| Crystal | System | Theory | Remark | Result |
|---|---|---|---|---|
| unsupported (0001) nanosheet of 7 cation layers taken from the wurtzite polymorph of ZnO (P6_3mc) | 2×2 cell, 2 OH⁻ on the positive face and 2 H⁺ on the negative face, 1 Be substituting Zn per 36 Å² cell, dopants in the outermost cation layer of the positive face | r2SCAN+rVV10 | not checked against measurements; sensitive to the arrangement of H | change in vacuum-level offset upon doping (positive-polarization face minus negative-polarization face) 0.98 eV |
| amorphous phase of In-Ga-Zn-O with 3:1:2 cation stoichiometry | Zn atom (bonded to 4 O; 2.83 Å from the defect) at an O vacancy holding one H (charge -1; as H on metal; the missing O was bonded to 3 In; nearest metals In at 1.9 Å, In at 2.2 Å, In at 2.2 Å, Zn at 3.5 Å and Zn at 3.5 Å) | LAK on r2SCAN geometries | such values missed their lab check; a learned potential made the glass; it may ionize in a larger cell; metals trap two of the electrons, and in HSE06 such forms are almost never as stable as charge +1; includes a lasting rearrangement of the glass | ⁶⁷Zn NQCC (C_Q) -19.1 MHz |
| antimony-doped rutile GeO2 (P42/mnm), 4.17% Ge-site substitution, 1.5×10²¹ cm⁻³ | non-SOC calculation, ordered array of neutral impurities, host at its undoped r2SCAN lattice constants | TASK on r2SCAN geometries | not checked against measurements | number of free electrons per dopant atom 1 |
| clean (-111) face of HfO2 in the monoclinic phase | surface Hf atom (bonded to 5 O, and to O of the adsorbate; 1.0 Å below the adsorbate-free surface's top heavy atom) beside intact adsorbed acetone, surface coverage 0.76 nm⁻² | HSE06 ΔSCF on r2SCAN+rVV10 geometries | its lab check passed, but had no case like this; a bond of the surface opens; less sure for a transition metal in a compound | Hf 4f7/2 BE shift from the substrate signal -0.27 eV |